First-principles data

Within r²SCAN+rVV10, a 2D sheet of ε-molybdenum trioxide (1 layer thick) is found to have a CBM depth below vacuum of 6.9 eV. Measurements on MoO3 (Pnma) find an electron affinity of 6.4 eV.